First-principles data

With PBE, we obtain for Th3Co4Si4 (space group Immm) a formation energy from the elements of -0.75 eV/atom.

Calculations on ZnIrF7 (space group P-1) with r²SCAN yield a density ρ of 4.68 g/cm³, a ΔE vs. competing phases of 31 meV per atom and a cohesion energy of 3.57 eV/atom.

Calculations on Cs2CaI2Br2 (space group I4/mmm) with HSEsol yield a computed smallest direct gap of 5.17 eV, a computed band-gap energy (incl. SOC) of 4.84 eV, a density ρ of 3.95 g/cm³ and a ΔE vs. competing phases of -7 meV per atom.

Calculations on NaTl3F6 (space group Fm-3m) with HSE06 yield a computed smallest direct gap of 4.87 eV.